Q: What does r2SCAN meta-GGA give for orthorhombic CoNiAg14 (Cmmm) (remark: doubtful: it includes the strain energy of another functional's geometry)?
A: The enthalpy of mixing ΔH_mix from the I4/mmm end members NiAg7 and CoAg7 is 2.054 meV/atom.